Computed values

At the HSE06+rVV10 on r²SCAN+rVV10 geometries level, one Mg atom on a free-standing octahedral (1T) SnS₂ monolayer missing one S atom from the upper face and a nearest S atom from the lower face (remark: the same calculation in r2SCAN+rVV10 missed its lab check; may not be converged) shows a transition-state energy relative to the isolated atom, for passage through the sheet of -0.84 eV and a relative energy of the pass-through transition state (zero: adatom on pristine sheet) of 1.32 eV.
According to r²SCAN+rVV10, a Hf atom (in C6H18HfN3; bonded to 3 N, and to 3 O of the surface) of the adsorbed product of the step O-H* + Hf(NMe2)4 → O-Hf(NMe2)3* + HNMe2 on hydroxylated monoclinic HfO2(001), with 7.6 bridging OH per nm² (coverage 0.95 per nm²) (remark: the product may have lower forms) has a shortest Hf-N bond distance of 2.06 Å, a maximum bond distance r_max(Hf–N) of 2.18 Å, a smallest r(Hf–O) to a substrate atom of 2.16 Å, a largest Hf(adsorbate)–O(surface) bond distance of 2.22 Å and a Δz above the uppermost heavy atom of the adsorbate-free surface of 1.2 Å.
At the ωB97M-V//ωB97X-D3(BJ) level, the gas-phase dissociation AcOMe⁺ → CH3C(O)OCH2 + H⁺ (parent molecule: methyl acetate) (remark: not checked against measurements; a structure keeps a stray imaginary mode) shows a 0 K dissociation energy of 7.56 eV.
According to r2SCAN, a Ga atom (neighbours O at 1.89, 1.97, 1.99, 2.06 and 2.07 Å; H at 1.78 Å; nearest metal In at 3.10 Å; 1.78 Å from the defect) at interstitial H (charge -1; as H on metal; nearest metals Ga at 1.8 Å, In at 2.0 Å, In at 2.7 Å, In at 3.0 Å and Ga at 3.0 Å) in a-In–Ga–Zn–O with cation ratio In:Ga:Zn = 2:2:1 (remark: not checked against measurements; a learned potential made the glass; usually not the lowest form at this charge; without the cell's charged background, about 0.2 eV higher per unit of positive charge; with the core hole its sign may differ) has an initial-state contribution to the Ga 1s binding energy shift from the average over Ga atoms in the defect-free film of -0.20 eV and a defect-induced initial-state shift in the Ga 1s binding energy of the same atom of -0.40 eV.
At the PBE0-D3(BJ)/SMD//B3LYP-D4 with no outer waters level, the aqueous conversion of [Bi(NO3)(H2O)7]²⁺ (square antiprismatic, singlet, ligand bound by 1 O) to [Bi(NO3)(H2O)5]²⁺ (pentagonal bipyramidal, singlet, ligand bound by 2 O) (balanced by liquid water; ligand, in any protonation state: nitrate) (remark: not checked against measurements) shows a ΔG° at 25 °C of 5.6 kJ mol⁻¹.
At the CCSD(T)//ωB97X-D3(BJ) level, the gas-phase ion-pair formation e⁻ + Ti(NH2)2(NMe2) → Ti(NH2)2⁺ + NMe2⁻ + e⁻ (remark: not checked against measurements) shows a 0 K thermochemical limit for the reaction of 9.74 eV.
At the harmonic transition-state theory on r²SCAN+rVV10//rev-vdW-DF2 level, the bond scission of adsorbed CHCHO that gives C₂H₂* and O* on nickel (111) (remark: the same calculation in rev-vdW-DF2 missed its lab check on barriers) shows a log10 of the rate constant of the forward reaction in s⁻¹ at 200 °C of 2.8, a log10 of the rate constant of the forward reaction in s⁻¹ at 300 °C of 4.5, a log10 of the rate constant of the forward reaction in s⁻¹ at 400 °C of 5.7 and a log10 of the backward rate constant in site⁻¹ s⁻¹ at 300 °C and unit coverages of -1.5.
According to PBEsol ΔSCF on r²SCAN+rVV10 geometries, a Hf atom (in Cl3Hf; bonded to 3 Cl, and to 2 Si of the surface) of the adsorbed product of the step HfCl4 → HfCl3* + Cl* on pristine p(2×2)-reconstructed Si(100) with buckled dimers (θ = 0.85 nm⁻²) (remark: not checked against measurements; the product may have lower forms; less sure, as electrons probably drifted into a level that the hole pulls down; less sure for a transition metal in a compound) has a shift in Hf 4f7/2 core ionisation energy relative to hafnium attached to 4 Cl in HfCl₄ gas of -2.81 eV.